First-principles data

Cu2ZnICl3 (Cm) by LDA → ΔE_mix vs. P-42m Cu2ZnI4 and P-42m Cu2ZnCl4 14.99 meV atom⁻¹